Simulation summary

According to r2SCAN, Ga_Zn in HgZnSe2 [I-42d, #122] (1 in 8) has an energy of substitution of 0.86 eV.
At the HSE06 level, Zr substituting for Hf (site 1 of 2) in Hf2InC [R3m] (1 in 14) (remark: doubtful: it includes the strain energy of another functional's geometry) shows an energy of substitution of -0.07 eV.
At the optB88-vdW level, Tl_Pb (site 2 of 2) in Pb3CdTe4 [Cmmm, #65] (1 in 12) (remark: doubtful: it includes the strain energy of another functional's geometry) shows an energy of substitution of 0.40 eV.
According to PBEsol, Si substituting for P (next to 4 In) in In2AlN2P [Pm] (1 in 4) has an energy of substitution of 1.44 eV.
According to r2SCAN, Zn substituting for Cd (next to 3 S and 1 Se) in Cd6S4SeTe [P1] (1 in 24) has an energy of substitution of -0.01 eV.
At the HSE06 level, Zn_Al in LaCo4Al [P-6m2, #187] (1 in 6) (remark: doubtful: the run may have ended in a false, metastable or unconverged electronic or spin state) shows an energy of substitution of -2.58 eV.
At the SevenNet-0 (machine-learned potential) level, Zn substituting for Al (next to 4 Rh and 4 Ru) in Ru3RhAl4 [P4/mmm] (1 in 16) shows an energy of substitution of 1.52 eV.
At the PBEsol level, Au_Pt in Hf6PtSn [Pm-3, #200] (1 in 4) shows an energy of substitution of 0.76 eV.
At the r2SCAN level, In_Ga in LaAuGa2 [R-3m, #166] (1 in 16) shows an energy of substitution of 0.36 eV.
According to LDA, C_N (site 1 of 2) in Ga5AlN2As4 [Cm, #8] (1 in 6) (remark: doubtful: it includes the strain energy of another functional's geometry) has an energy of substitution of 2.37 eV.
At the r2SCAN level, S_Te in Y2BiTe [R-3m, #166] (1 in 7) shows an energy of substitution of -0.93 eV.
At the MACE-MPA-0 (machine-learned potential) level, Zn_Sn in Ti4C2GeSn [P-6m2, #187] (1 in 4) shows an energy of substitution of 0.27 eV.
According to HSE06, Al_Cd (next to 3 S and 1 Se) in Cd2Zn4S5Se [Pm, #6] (1 in 4) (remark: doubtful: it includes the strain energy of another functional's geometry) has an energy of substitution of 0.86 eV.
According to r2SCAN, O_N in MgLa4N [P-1, #2] (1 in 6) has an energy of substitution of -2.85 eV.
At the PET-OMat-S (machine-learned potential) level, C_P in SrPd3P [Pm, #6] (1 in 6) shows an energy of substitution of 3.14 eV.
At the r2SCAN level, Te_As in MgNi2AsO6 [R3, #146] (1 in 4) (remark: doubtful) shows an energy of substitution of 0.69 eV.
According to TM, Bi_Mg in MgGa2Te4 [I-4, #82] (1 in 5) (remark: doubtful: it includes the strain energy of another functional's geometry) has an energy of substitution of 2.79 eV.
At the HSE06 level, Ir_Ru in hcp Ru (1 in 36) shows an energy of substitution of -0.22 eV.
According to PET-OMat-S (machine-learned potential), I substituting for Te in Sc6OsTe2 [P-62m] (1 in 6) has an energy of substitution of 1.38 eV.
According to optB88-vdW, Zr substituting for Hf in Hf6CN [P-31c] (1 in 24) (remark: doubtful: it includes the strain energy of another functional's geometry) has an energy of substitution of 0.01 eV.
At the SCAN+rVV10 level, Bi_Sn (site 2 of 3) in CaNb6Sn6 [P6/mmm, #191] (1 in 18) (remark: doubtful: it includes the strain energy of another functional's geometry) shows an energy of substitution of 0.34 eV.
At the r2SCAN+D3(BJ)-ATM level, W_Cu in stannite-type Cu2HgSnTe4 (1 in 8) (remark: doubtful) shows an energy of substitution of 3.35 eV.
At the r2SCAN level, Sr_Ba in Ba3Pt4Sn4 [I-42m, #121] (1 in 9) shows an energy of substitution of 0.00 eV.
According to SCAN+rVV10, Cl_Se (site 3 of 4) in Sn5S6Se4 [Cm, #8] (1 in 8) (remark: doubtful: it includes the strain energy of another functional's geometry) has an energy of substitution of -0.73 eV.